Crystal; Symmetry; Case; Theory; Remark; Result
zinc-blende GaP; F-43m; Pd on Ga's site, charge -3; r2SCAN meta-GGA; "such values missed their lab check, which had only other elements; one k-point can split like atoms by about 0.3 eV"; "P 2p ΔBE (initial state, defective minus perfect crystal, 4-atom average at 2.3 Å from the defect center) -1.37 eV; Ga 2p ΔBE (initial state, defective minus perfect crystal, 11-atom average at 3.8 Å from the defect center) -1.04 eV"
zinc-blende indium phosphide; -; Bi-on-In substitution, charge state 0; r2SCAN meta-GGA; "such values missed their lab check, which had only other elements; one k-point can split like atoms by about 0.3 eV"; "P 2p ΔBE (initial state, defective minus perfect crystal, 4-atom average at 2.7 Å from the defect center) -0.08 eV; In 3d ΔBE (initial state, defective minus perfect crystal, 12-atom average at 4.2 Å from the defect center) -0.01 eV; P 2p ΔBE (initial state, defective minus perfect crystal, 4-atom average at 4.9 Å from the defect center) 0.03 eV"